Computed values

We ran PBEsol on PbHfO4 (P-421m, tetragonal) and found that its lowest Γ-point phonon frequency excluding acoustic modes (imaginary reported as negative) is 71.56 cm-1, its isotropic average of the lattice thermal conductivity tensor at 300 K is 13.85 W/mK, its in-plane (⊥ c) lattice thermal conductivity at 300 K is 13.49 W/mK, its c-axis κ_lat at 300 K is 14.55 W/mK and its mean κ_lat of the monoisotopic crystal at T = 300 K is 13.89 W/mK.

When Na2RbP (Pmmn, orthorhombic) is calculated with AM05 (remark: without LO-TO splitting), the maximum zone-center phonon frequency (no LO-TO splitting) is 222 cm-1.

When aurous chloride (AuCl) (I41/amd, tetragonal) is calculated with PBEsol, the mean atomic volume is 24.6 Å^3/atom.

When Nb2RhSi2 (P4/mbm) is calculated with r2SCAN, the mean atomic volume is 14.9 Å^3/atom.

We ran SevenNet-0 (machine-learned potential) on Pb2AlTaO6 (Fm-3m) (at 4.5 GPa) and found that its lowest Γ-point phonon frequency excluding acoustic modes (imaginary reported as negative) is -33.66 cm-1.

We ran HSE06 on La3LuO6 (P3m1) and found that its theoretical bandgap energy is 5.42 eV.

We ran GFN1-xTB (tight binding) on Al5P2As3 (C2) and found that its lowest Γ-point phonon frequency excluding acoustic modes (imaginary reported as negative) is 95.99 cm-1.

When MgHg4S3Te2 (R3m) is calculated with r2SCAN (remark: without LO-TO splitting), the maximum zone-center phonon frequency (no LO-TO splitting) is 282 cm-1.

We ran r2SCAN on GaAs2 (Pa-3, cubic) and found that its mean atomic volume is 20.5 Å^3/atom.

We ran LDA on MgSnZn2Te4 (I-4) (on the lattice of CdSnZn2Te4) and found that its theoretical bandgap energy is 0.53 eV.

We ran r2SCAN on Mn2C (Pnnm) and found that its a is 4.605 Å, its lattice constant b is 4.715 Å, its unit-cell parameter c is 2.920 Å, its density is 6.384 g/cm3, its average nearest-neighbor distance ⟨dNN⟩ is 1.970 Å and its mean C–neighbor distance (6 nearest neighbors) is 1.972 Å.

When In4N2PSb (P3m1) (-1% biaxial strain in the (0001) plane) is calculated with WC, the theoretical bandgap energy is 0.00 eV.